DFT results

crystal; system; functional; remark; segregation energy E_seg (zero: solute substituting in bulk CoSi2, negative: bound) [eV]
phosphorus substituting for silicon at the Σ5 (310)[001] symmetric tilt grain boundary in fluorite CoSi2; on the most open Si site of the GB, 1 solute/0.89 nm²; r2SCAN; not checked against measurements; -0.59
Al substituting for Si at the coincidence interface of Si-terminated CoSi2(111) with β-Si3N4(0001); substituting for Si 2.3 Å from the interface plane, one solute atom per 0.49 nm², matched at 4:1 surface cells, rotated by 0°, Si3N4 strained by -1.2% and -1.2%; r2SCAN; "not checked against measurements; an idealized interface, with no sites tried inside the Si3N4"; -0.09